| Formula | Case | Functional | Remark | Result |
|---|---|---|---|---|
| zinc blende AlN with Mg on 12.5% of the cation sites and Hf on 12.5% of the cation sites | stress-free, one quasi-random Al36Mg6Hf6N48 cell | DFT (LDA) | not checked against measurements | energy relative to the wurtzite phase 49.1 meV per formula unit |
| gas-phase reaction Y(NiPr2)3 → Y(NHiPr)(NiPr2)2 + propene | - | r²SCAN-D4//PBE0-D3(BJ) | not checked against measurements | reaction enthalpy at 298 K 80.3 kJ/mol |
| amorphous phase of In-Ga-Zn-O with 4:1:1 cation stoichiometry | O atom (bonded to 4 In; 3.44 Å from the defect) at an O vacancy (charge +2; the missing O was bonded to 3 In and 1 Zn; nearest metals In at 2.4 Å, In at 2.6 Å, Zn at 2.6 Å, In at 2.7 Å and In at 3.3 Å) | DFT-r2SCAN | such values missed their lab check; a learned potential made the glass | quadrupole coupling C_Q of ¹⁷O 3.35 MHz; field-gradient asymmetry η 0.40 |
| reaction SiH4* + Br* → SiH3* + HBr* on Si-terminated C54-TiSi2(111) precovered with 8.8 Br per nm² | periodic surface cell of 1.36 square nanometres | RPBE//rev-vdW-DF2 | not checked against measurements; the surface itself rearranges; the layer rearranges into a lower form than its reference; an adsorbed state may be short-lived; the layer has a lower arrangement that the search missed; the search may have missed a lower arrangement of the layer; may include a further rebuilding of the surface; the layer is metastable | reaction energy (each species adsorbed separately) 1.13 eV |